First-principles data

When the Zn_Pt defect (site 4 of 4) in Sn₂CuPt₉ in P4/mmm (substituted fraction x = 1/18) is calculated with rev-vdW-DF2, the average DOS within approximately ±0.4 eV of the Fermi level is 0.611 states/eV per atom. When Ni₃Co₃Mn₂ in P4mm is calculated with rev-vdW-DF2 (remark: doubtful), the average DOS within approximately ±0.4 eV of the Fermi level is 1.296 states/eV per atom, the spin polarisation in the vicinity of the Fermi level is 46.18 % and the maximum site-projected spin moment is 2.795 μ_B. When the C_N defect (site 2 of 6) in NbTiZr₄N₆ in P3m1 (substituted fraction x = 1/24) is calculated with r2SCAN (remark: doubtful: the cells may differ in a second way, such as a distortion that only some of them made, so their differences needn't come from the stated change), the average DOS within approximately ±0.4 eV of the Fermi level is 0.352 states/eV per atom. When Ba substituting for Sr in SrCuBi in P4/nmm (25% Ba) is calculated with r2SCAN, the average DOS within approximately ±0.4 eV of the Fermi level is 0.093 states/eV per atom. We ran r2SCAN on Sn substituting for Si in Ta5B2Si in Fmmm (1 in 4) and found that its average DOS within approximately ±0.4 eV of the Fermi level is 0.307 states/eV per atom. We ran HSE06 on Cu₃Pd₅ in Cmmm and found that its average DOS within approximately ±0.4 eV of the Fermi level is 0.516 states/eV per atom. We ran r2SCAN on the Cd_In defect (8-fold site) in In₃Fe₂Sr in Cmcm (substituted fraction x = 1/12) (remark: not the ground state) and found that its average DOS within approximately ±0.4 eV of the Fermi level is 0.602 states/eV per atom, its spin polarisation in the vicinity of the Fermi level is -37.81 %, its net spin magnetisation per cell is 21.53 μ_B and its maximum site-projected spin moment is 2.889 μ_B. When the neutral Mgᵢ defect in Pd₂RhY₃Mg₃ in P31m (27-atom simulation cell) is calculated with HISS, the average DOS within approximately ±0.4 eV of the Fermi level is 0.515 states/eV per atom. When Au₃Sr₇ in P6₃mc is calculated with r2SCAN+SOC, the average DOS within approximately ±0.4 eV of the Fermi level is 0.791 states/eV per atom. We ran TM on the Ni_Pt defect (site 1 of 4) in Pt₉ZrMg₂ in P4/mmm (substituted fraction x = 1/18) and found that its average DOS within approximately ±0.4 eV of the Fermi level is 0.713 states/eV per atom. When the neutral V_Y defect (next to 12 Mg and 4 Y) in Y₃Mg₈Ca in P3m1 (36-atom simulation cell) is calculated with OFR2, the average DOS within approximately ±0.4 eV of the Fermi level is 0.908 states/eV per atom. We ran r2SCAN on Pd3In2S2 in R-3m and found that its average DOS within approximately ±0.4 eV of the Fermi level is 0.411 states/eV per atom. We ran AM05 on Nb2TiVS6O2 in C2/m and found that its average DOS within approximately ±0.4 eV of the Fermi level is 0.442 states/eV per atom, its spin polarisation in the vicinity of the Fermi level is 46.08 % and its maximum site-projected spin moment is 1.726 μ_B. When Zr₃MgN in Cmcm is calculated with rev-vdW-DF2, the average DOS within approximately ±0.4 eV of the Fermi level is 0.680 states/eV per atom. We ran GAM on the P_Sb defect (6-fold site) in Pd₆YSb₄ in P6̄m2 (substituted fraction x = 1/12) and found that its average DOS within approximately ±0.4 eV of the Fermi level is 0.473 states/eV per atom. We ran r2SCAN on Bi₂TiHf₃P₂ in P3m1 and found that its average DOS within approximately ±0.4 eV of the Fermi level is 0.332 states/eV per atom. We ran LDA on CeBaI₄ in C2/c and found that its average DOS within approximately ±0.4 eV of the Fermi level is 1.534 states/eV per atom, its spin polarisation in the vicinity of the Fermi level is 82.62 % and its maximum site-projected spin moment is 1.185 μ_B. When the neutral V_Y defect in AlFe₃Y₂ in R3̄m (24-atom simulation cell) is calculated with r2SCAN, the average DOS within approximately ±0.4 eV of the Fermi level is 0.897 states/eV per atom, the spin polarisation in the vicinity of the Fermi level is -40.33 % and the maximum site-projected spin moment is 2.694 μ_B. When a neutral Al vacancy (site 1 of 2) in La3Al4Si6 in P-3m1 (52-atom cell) is calculated with HSE06, the average DOS within approximately ±0.4 eV of the Fermi level is 0.232 states/eV per atom. We ran r2SCAN on Nb₃Ti₄ in P2₁/m and found that its average DOS within approximately ±0.4 eV of the Fermi level is 1.448 states/eV per atom. We ran r2SCAN on the Zn_Sn defect (site 2 of 3) in Sn₃GaLa₄ in Pmm2 (substituted fraction x = 1/12) and found that its average DOS within approximately ±0.4 eV of the Fermi level is 0.836 states/eV per atom. We ran HISS on In substituting for Bi in La4Bi2AsN2 in C2/m (1 in 6) and found that its average DOS within approximately ±0.4 eV of the Fermi level is 0.151 states/eV per atom. We ran GFN1-xTB (tight binding) on Mo₂Nb₂S₇Se in Pm and found that its average DOS within approximately ±0.4 eV of the Fermi level is 0.648 states/eV per atom. When the Fe_Mo defect (next to 4 S and 2 Se) in VMo₃S₄Se₄ in Imm2 (substituted fraction x = 1/6) is calculated with PBEsol, the average DOS within approximately ±0.4 eV of the Fermi level is 0.173 states/eV per atom.